1. CsI4 (space group P21/c): r²SCAN+rVV10 shifted to the HSE06 gap calculated energy difference ΔE (absorption onset minus band gap) 0.05 eV, lowest photon energy with direct absorption coefficient α_dir ≥ 10 μm⁻¹ 2.63 eV, coefficient of direct absorption for 589 nm light 0.00 per μm, maximum theoretical PV efficiency for a 0.5-micrometer-thick absorber (direct absorption only) 11.8 %
2. MnH2I4 (space group P-1): r²SCAN+U+rVV10 effective hole mass parallel to a 0.38 m_e